Computed values

Calculations on the (101) surface of LaMn2Si2 (space group I4/mmm) (7.4 Å film) with LDA (remark: doubtful: it includes the strain energy of another functional's geometry) yield a surface energy of 1.89 J/m2.